[rVV10] Nb3CN2 (Immm, orthorhombic), +4.5% shear, axes [010] and [001]: density of states N(E) averaged over approximately EF ± 0.2 eV = 0.394 states/eV per atom
[DFT (PBEsol)] W2C (P-31m), +0.8% uniaxial strain along [0001]: density of states N(E) averaged over approximately EF ± 0.2 eV = 0.578 states/eV per atom, strain-induced change in total energy = 0.842 meV/atom, longitudinal stress in uniaxial tension (+) or compression (−) = 2.797 GPa
[r2SCAN+rVV10] TaNb6 (I4/mmm, tetragonal), +2.4% (001) biaxial strain, out-of-plane dimension fixed: density of states N(E) averaged over approximately EF ± 0.2 eV = 1.552 states/eV per atom
[DFT (r2SCAN)] Zr2InN (P6_3/mmc, hexagonal): density of states N(E) averaged over approximately EF ± 0.2 eV = 0.393 states/eV per atom